## bütschliite K2CaC2O6, biaxially strained by -1.5% in the (0001) plane
PBE+D3 results
calculated electronic band gap: 4.45 eV

## Ba3 O9 Ti2 Zr1 (#123)
HSE06 results
calculated electronic band gap: 3.20 eV

## O8 Si1 Sn3 (#148)
PBE0 results
calculated electronic band gap: 3.71 eV

## PdNi3Si4 (Pm), +1% uniaxial strain along [100], other dimensions held
PBE results
calculated electronic band gap: 0.00 eV